Task: estimate the r2SCAN meta-GGA result for Ca2Cu2In (No. 71).
Answer: electrical resistivity at 300 K 16.8 uOhm cm